Simulation summary

We ran PBEsol+DMFT on InRuIrSn [Imm2] and found that its largest long-lived d-shell local moment in the paramagnetic state is 0.157 μB, its max. instantaneous d moment is 1.437 μB and its quasiparticle mass renormalisation is 1.143.